First-principles data

RPBE//rev-vdW-DF2 run on H₂O₂ adsorbed on the (111) face of iridium already covered with 1.9 cyclopentadienyl ligands per square nanometer, periodic surface cell of 1.61 square nanometres (remark: the same calculation in rev-vdW-DF2 missed its lab check on clean surfaces; the layer has a lower arrangement that the search missed; the clean surface's cell may differ in width) finished: coverage-induced change in adsorption energy from the clean surface (positive if weaker) = 0.18 eV